Computed values

NbV5Ga2 [Pbam] | r2SCAN | plasma frequency 2.56 eV | rms Fermi velocity 2.11 ×10⁵ m/s | resistivity times mean free path 17.7 ×10⁻¹⁶ Ω m² | lowest plasma frequency 2.39 eV | highest plasma frequency 2.73 eV | resistivity times mean free path along best axis 15.4 ×10⁻¹⁶ Ω m²
Sr-Pt-Al-Sn compound SrPt2AlSn [#11] | r2SCAN | plasma frequency 4.60 eV | rms Fermi velocity 5.50 ×10⁵ m/s | resistivity times mean free path 13.4 ×10⁻¹⁶ Ω m² | lowest plasma frequency 3.76 eV | highest plasma frequency 5.10 eV | resistivity times mean free path along best axis 10.8 ×10⁻¹⁶ Ω m²
AgCuGe2Te4 [Fmm2] | r2SCAN+rVV10 | plasma frequency 2.92 eV | rms Fermi velocity 6.54 ×10⁵ m/s | resistivity times mean free path 45.1 ×10⁻¹⁶ Ω m² | lowest plasma frequency 1.11 eV | highest plasma frequency 4.75 eV | resistivity times mean free path along best axis 19.7 ×10⁻¹⁶ Ω m²
Na4Cd3PaO8 (sodium cadmium protactinium oxide) [#166] | r2SCAN | plasma frequency 0.96 eV | rms Fermi velocity 1.59 ×10⁵ m/s | resistivity times mean free path 90.1 ×10⁻¹⁶ Ω m² | lowest plasma frequency 0.26 eV | highest plasma frequency 1.16 eV | resistivity times mean free path along best axis 62.0 ×10⁻¹⁶ Ω m²
FeTiO4 (iron titanium oxide) [#119] | r2SCAN+U | plasma frequency 1.93 eV | rms Fermi velocity 5.23 ×10⁵ m/s | resistivity times mean free path 68.6 ×10⁻¹⁶ Ω m² | lowest plasma frequency 0.08 eV | highest plasma frequency 2.37 eV | resistivity times mean free path along best axis 45.8 ×10⁻¹⁶ Ω m²
Hf3NbPd2 [P4/mmm] | r2SCAN | plasma frequency 4.62 eV | rms Fermi velocity 3.86 ×10⁵ m/s | resistivity times mean free path 9.57 ×10⁻¹⁶ Ω m² | lowest plasma frequency 3.77 eV | highest plasma frequency 4.99 eV | resistivity times mean free path along best axis 8.25 ×10⁻¹⁶ Ω m²
Hf-Cu-In compound HfCu4In [#216] | r2SCAN | plasma frequency 3.88 eV | rms Fermi velocity 4.06 ×10⁵ m/s | resistivity times mean free path 14.3 ×10⁻¹⁶ Ω m²
CaPd3 [I4/mmm] | r2SCAN | plasma frequency 3.65 eV | rms Fermi velocity 3.71 ×10⁵ m/s | resistivity times mean free path 19.2 ×10⁻¹⁶ Ω m² | lowest plasma frequency 2.49 eV | highest plasma frequency 4.11 eV | resistivity times mean free path along best axis 15.6 ×10⁻¹⁶ Ω m²
Ta-Mn-Fe-Al compound TaMnFeAl [#216] | r2SCAN | plasma frequency 3.29 eV | rms Fermi velocity 4.00 ×10⁵ m/s | resistivity times mean free path 19.7 ×10⁻¹⁶ Ω m² | spin polarisation of current 71 %
Mg-Au-Ga compound Mg6AuGa2 [#189] | r2SCAN | plasma frequency 5.18 eV | rms Fermi velocity 7.73 ×10⁵ m/s | resistivity times mean free path 15.4 ×10⁻¹⁶ Ω m² | lowest plasma frequency 4.67 eV | highest plasma frequency 6.09 eV | resistivity times mean free path along best axis 12.5 ×10⁻¹⁶ Ω m²
Mg-Co-Sn compound MgCo2Sn4 [#166] | r2SCAN | plasma frequency 4.62 eV | rms Fermi velocity 5.79 ×10⁵ m/s | resistivity times mean free path 13.6 ×10⁻¹⁶ Ω m² | lowest plasma frequency 2.41 eV | highest plasma frequency 5.39 eV | resistivity times mean free path along best axis 10.1 ×10⁻¹⁶ Ω m²
W-Mo-Cr compound WMo14Cr [#123] | r2SCAN | plasma frequency 5.43 eV | rms Fermi velocity 5.91 ×10⁵ m/s | resistivity times mean free path 10.9 ×10⁻¹⁶ Ω m² | lowest plasma frequency 5.43 eV | highest plasma frequency 5.44 eV | resistivity times mean free path along best axis 10.8 ×10⁻¹⁶ Ω m²